Calculated properties

rev-vdW-DF2 predicts that an ordered monolayer of the phosphonic acid C11H25O4P (R-PO(OH)2 → RPO3H* + H*, R = 11-hydroxyundecyl, H* on a surface anion) on bare rutile TiO2(110) (5.23 molecules per nm², 2 per cell) (remark: this kind of calculation missed its lab check; sensitive to the slab's thickness; not every molecule is bonded to the surface; protons moved, so the layer isn't quite the equation's product) has a monolayer thickness d between the uppermost atoms of the uncoated substrate and of the molecules, neglecting H of 16.9 Å.

RPBE//r2SCAN+rVV10 gives the reaction Ga (adatom) + As (top layer) → Ga (top layer) + As (adatom) (incorporation of an adatom) on clean Si(001)-2×1, with its top layer of As (2.36 nm² cell) (remark: not checked against measurements) an incorporation energy (negative if favorable) of 0.33 eV.

LC-ωPBE-D3(BJ)/SMD//B3LYP-D4 gives Si-O bond breaking by HF₂⁻(aq) in SiO₂ modeled as a Si(OH)₂F-OSiH₃ cluster (no explicit water beyond the model, etchant concentration 1 mol·L⁻¹, associative mechanism) (remark: this method missed its lab check; with so few waters the barrier may be far off) a maximum Gibbs energy rise from the reactants or any minimum to a later transition state at 25 °C of 38.7 kJ mol⁻¹ and a log10(k_Eyring/s⁻¹) per bond at 25 °C with 1 mol/L etchant of 6.0.

PBEsol gives the band of the rock of CH3 bonded to N (mixed with the antisymmetric N-C stretch of CH3 bonded to N; the 3rd highest in wavenumber of 4 such; 2 modes per cell) at the reacting site after the step SiMe3(NMe2) → SiMe3* + NMe2* on θ_O = 0.5 ML on Mo(110), threefold hollow sites, (2×1) (supercell cross-section 1.1 nm²) (remark: not checked against measurements; the product may have lower forms) an out-of-plane IR intensity per cell of 0.0 km/mol.